First-principles data

At the r²SCAN level, a Ga atom (bonded to 4 O; 3.88 Å from the defect) at an O vacancy holding one H (charge +1; as H on metal; the missing O was bonded to 2 In, 1 Ga and 1 Zn; nearest metals Ga at 1.8 Å, Zn at 2.0 Å, In at 2.5 Å, In at 3.1 Å and In at 3.7 Å) in low-density amorphous InGaZnO₄ (5.24 g/cm³) (remark: not checked against measurements; a learned potential made the glass; without the cell's charged background, about 0.2 eV higher per unit of positive charge; with the core hole its sign may differ) shows an initial-state Ga 1s binding-energy shift (relative to its element's mean in the defect-free film) of -0.32 eV and an initial-state Ga 1s binding-energy shift (relative to the same atom without the defect) of -0.53 eV.